Fe2Co2Al7(010) surface (space group #12), 7.4 Å thin film by MS1 (remark: doubtful) -> work function Φ 3.9 eV
Ba2Fe2OSe2F2(100) surface (space group #139), 6.2 Å thin film by HISS (remark: doubtful: this k-mesh is coarse for a metal) -> work function Φ 2.9 eV
La3AuZn2, (110) film, roughly 8 Å in thickness, outermost Au sites occupied by Hg by PBEsol -> work function Φ 3.3 eV
LaPtRhGe2(100) surface (space group #129), 4.3 Å thin film by r2SCAN -> work function Φ 3.9 eV
Rh4Ni (space group Immm), (001) surface, 19.7 Å film by MS0 -> work function Φ 4.7 eV
SrLa5Ag6(100) surface (space group #65), 8.0 Å thin film by r2SCAN -> work function Φ 2.9 eV
Zr2Ni2Sn (space group P42/mnm), (100) surface, 10.5 Å film by vdW-DF -> work function Φ 3.2 eV
Hf3Zr3GaSb2(10-10) surface (space group #189), 13.0 Å thin film by r2SCAN -> work function Φ 3.7 eV
BaAuGa2(001) surface (space group #63), 14.4 Å thin film by WC -> work function Φ 2.8 eV
TaNb2VN4(11-20) surface (space group #187), 5.8 Å thin film by EV93 -> work function Φ 3.6 eV
Mg3RhAg2 (space group P4/mmm), (101) surface, 9.1 Å film by PBEsol -> work function Φ 3.8 eV
NiAu4Cu5(110) surface (space group #123), 4.1 Å thin film by r2SCAN+rVV10 -> work function Φ 5.2 eV
CaAlSi (space group I41md), (110) surface, 13.4 Å film by HSE06 -> work function Φ 3.6 eV
Y3Sc2(001) surface (space group #15), 12.4 Å thin film by LDA -> work function Φ 3.3 eV
Zr3Sn, (001) film, ~10 Å thick by MGGAC -> work function Φ 4.2 eV
WRh3Al2, (101) film, ~11 Å thick ({301} of the parent tetragonal lattice), outermost Al replaced by Ga by PBEsol -> work function Φ 4.2 eV
V2Al3 (space group P4/m), (110) surface, 8.5 Å film by r2SCAN -> work function Φ 4.0 eV
Mo2Ru3Ni(11-20) surface (space group #156), 5.4 Å thin film by PBEsol -> work function Φ 4.4 eV
YGa3 (space group Pm-3m), (111) surface, 12.2 Å film by r2SCAN -> work function Φ 3.9 eV
TaW2MoN4(11-20) surface (space group #187), 4.3 Å thin film by r2SCAN+SOC -> work function Φ 4.1 eV
ZrSi2 (space group Cmcm), (100) surface, 9.2 Å film by HSE12s -> work function Φ 4.5 eV [experiment: ZrSi2 (Cmcm): work function 3.8 eV (298 K)]
LaYSeS (space group R3m), (11-20) surface, 8.0 Å film by r2SCAN+SOC -> work function Φ 2.5 eV
Sc2InN(001) surface (space group #63), 4.5 Å thin film by r2SCAN+D3(BJ)-ATM -> work function Φ 3.2 eV
LaYNi2Ge4(110) surface (space group #38), 5.9 Å thin film by MS-B86bl -> work function Φ 3.7 eV
SrSn4 (space group Cmcm), (110) surface, 18.3 Å film by HSE06 -> work function Φ 3.3 eV
scandium polonide(11-20) surface (space group #194), 8.0 Å thin film by BEEF-vdW -> work function Φ 3.7 eV
TaTi2Sn2Se10 (space group #12), sheet, 1L by rVV10 -> work function Φ 5.6 eV
Au6AgIn2, (100) film, roughly 9 Å in thickness, outermost In sites occupied by Cd by HSE06 -> work function Φ 4.3 eV
Nb3Ru, (010) film, around 9 Å thick, {110} surface in the parent cubic setting, substitutional V on the outermost Nb sites by r2SCAN -> work function Φ 4.3 eV
Sc2Te (space group C2/m), (100) surface, 7.5 Å film by r2SCAN -> work function Φ 3.6 eV
BaMnP(100) surface (space group #129), 5.7 Å thin film by HSE06 (remark: doubtful) -> work function Φ 2.6 eV
Pd8Au(100) surface (space group #139), 12.4 Å thin film by HSEsol -> work function Φ 4.8 eV